First-principles data

compound & space group & case & method & remark & computed direct band gap [eV] & measured \\
\hline
CsF$_3$Sn & Pnma & (010)-oriented surface, film thickness 4.5 Å & DFT (PBEsol) & - & 4.305 & - \\
Cd$_5$S$_3$SeTe & Imm2 & (100)-oriented surface, film thickness 8.5 Å & DFT (PBEsol) & - & 1.062 & - \\
CsBr3 & Pnma & (010) surface, 16.4 Å film & HISS+SOC & - & 3.703 & - \\
HOSY & P2$_1$/m & - & hybrid DFT (HSE06) & - & 4.237 & - \\
BaBi2O6 & P-31m & (10-11) surface, 14.8 Å film & DFT (LDA) & - & 0.818 & bulk BaBi2O6 (PbSb2O6 type, P-31m): band gap = 1.93 eV \\
Sc$_2$Te$_3$ & P2$_1$/m & (010)-oriented surface, film thickness 4.1 Å & DFT (r2SCAN) & - & 1.586 & - \\
YbZn2As2 & P-3m1 & (11-20) surface, 6.2 Å film & hybrid DFT (HSE06) & - & 0.832 & - \\
Ca2ScSbO6 & P21/c & (010) surface, 8.5 Å film & HISS+SOC & - & 4.680 & - \\
CsI$_5$Rb$_4$ & Immm & (100)-oriented surface, film thickness 7.8 Å & HISS+SOC & - & 4.174 & - \\
Al2B2P3Sb & R3m & (11-20) surface, 7.3 Å film & hybrid DFT (HSE06) & - & 1.558 & - \\
PbAt2 & P63mc & sheet, 4 layers & HISS+SOC & - & 0.935 & - \\
CdS$_3$Zn$_2$ & Cmc2$_1$ & - & HSE06@PBE & - & 2.841 & - \\
BrI$_2$Na$_3$ & I4/mmm & (110)-oriented surface, film thickness 6.3 Å & hybrid DFT (HSE06) & - & 4.994 & - \\
MgCN2 & R-3m & (11-20) surface, 8.2 Å film & hybrid DFT (HSE06) & - & 4.554 & - \\
Cu$_2$Na$_2$S$_4$Zr & C2/m & (001)-oriented surface, film thickness 19.5 Å & hybrid DFT (HSE06) & - & 0.956 & - \\
PbS$_2$Sn & P-3m1 & (10-10)-oriented surface, film thickness 11.9 Å & DFT (PBEsol) & doubtful: the cells may differ in a second way, such as a distortion that only some of them made, so their differences needn't come from the stated change & 0.809 & - \\
Ba$_2$O$_7$Ta$_2$ & C2/m & (110)-oriented surface, film thickness 12.4 Å & DFT (r2SCAN) & - & 4.479 & - \\
CdHg$_4$S$_5$ & Cm & (010)-oriented surface, film thickness 6.2 Å & hybrid DFT (HSE06) & - & 1.832 & - \\
stannite Cu2HgGeTe4 & I-42m & (100) surface, 9.2 Å film & DFT (PBEsol) & doubtful: the gap is so narrow that the bands may be crossed or inverted & 0.198 & - \\
WMnFeAl & F-43m & - & hybrid DFT (HSE06) & doubtful & 0.524 & - \\
BiKTe$_2$ & R-3m & (11-20)-oriented surface, film thickness 9.0 Å & TM & - & 1.514 & - \\
Al$_2$As$_5$GaIn$_2$ & Imm2 & (010)-oriented surface, film thickness 6.2 Å & DFT (r2SCAN) & - & 0.967 & - \\
CuInMgTe$_3$ & Cm & - & hybrid DFT (HSE06) & - & 1.419 & - \\
S$_4$TeZr & P2/m & ultrathin sheet, layer count 1 & HSE06+D3 & - & 1.836 & - \\